First-principles data

With hybrid DFT (HSE06), we obtain for ordered Mg₀.₂₅Cd₀.₇₅O (Pmmm, No. 47) (-1.5% biaxial strain in the (001) plane) a unit-cell parameter a of 3.193 Å, a unit-cell edge length b of 4.558 Å, a lattice parameter c of 6.664 Å, a crystal density of 7.285 g cm⁻³, an average distance from each atom to its closest neighbor of 2.242 Å and a shortest Cd–neighbor distance in the first coordination shell of 2.277 Å.
With hybrid DFT (HSE06), we obtain for Ba2SrWS6 (C2/m) a theoretical Eg of 1.09 eV.
Calculations on RbCuCaS2 (Cmme) with DD-r²SCANH yield a theoretical Eg of 4.40 eV.
Calculations on HgCN₂ (R3̄m, No. 166) with PET-OMAD-S (machine-learned potential) yield an elastic constant C11 of 73.15 GPa, an elastic constant C12 of 88.61 GPa, an elastic constant C13 of 69.60 GPa, an elastic constant C33 of 191.1 GPa and an elastic constant C44 of -3.62 GPa.
Calculations on uranium bismuth oxide (UBi₂O₆) (P3̄m1, No. 164) (+1% biaxial strain in the (0001) plane) with DFT (PBEsol) yield a hole conductivity effective mass (directional harmonic mean) of 1.470 m₀, a strain energy of 2.046 meV per atom and a mean biaxial stress (tension positive) of 2.398 GPa.
Calculations on AsFBr₂ (Cm, No. 8) (on the lattice of AsFCl2) with mTASK yield a hole conductivity effective mass (directional harmonic mean) of 1.327 m₀.
With SG4, we obtain for ordered Pt₃In₀.₅Al₀.₅ (P4/mmm, No. 123) a V/N of 15.2 Å³ per atom.
With DFT (PBEsol), we obtain for ordered In₀.₈Ga₀.₂P₀.₂Sb₀.₈ (R3m, No. 160) a frequency of the lowest Γ-point optical mode (negative values denote imaginary frequencies) of 25.65 cm⁻¹.
With hybrid DFT (HSE06), we obtain for RbVN2 (Fd-3m) a ν (Hill average) of 0.335, a longitudinal wave velocity of the polycrystalline aggregate of 6.726 km s⁻¹, a transverse sound velocity vt of the polycrystalline aggregate of 3.350 km s⁻¹ and an elastic-constant Debye temperature TD of 432.7 K.
Calculations on CdCu₂SiS₄ (Aem2, No. 39) with r²SCAN+SOC (remark: doubtful: it includes the strain energy of another functional's geometry) yield a formation energy from the elements of -0.52 eV per atom.
With DFT (PBEsol), we obtain for the Ti-Mn-In compound Ti₂MnIn (P4/mmm, No. 123) an average DOS within approximately ±0.2 eV of the Fermi level of 0.514 states/eV per atom and a mean Fermi velocity ⟨vF⟩ of 2.617 10⁵ m/s.
Calculations on InAl5As5Sb (Cm) with DFT (r2SCAN) yield a formation energy from the elements of -0.51 eV per atom.
Calculations on PtSeBr (C2/m) with r²SCAN+rVV10 yield a V/N of 25.1 Å³ per atom.
With DFT (PBEsol), we obtain for B19 TiAu (Pmma) (at 5 GPa) (remark: doubtful) a magnetic moment of 0.25 μB/atom.
With MACE-MPA-0 (machine-learned potential), we obtain for the Sr-Cu-Au-In compound Sr₂CuAuIn₄ (Amm2, No. 38) a formation energy from the elements of -0.42 eV per atom.
With DFT (r2SCAN), we obtain for strontium tantalum antimonide (SrTaSb₂) (R3̄m, No. 166) an average DOS within approximately ±0.2 eV of the Fermi level of 0.650 states/eV per atom and a mean Fermi velocity ⟨vF⟩ of 3.512 10⁵ m/s.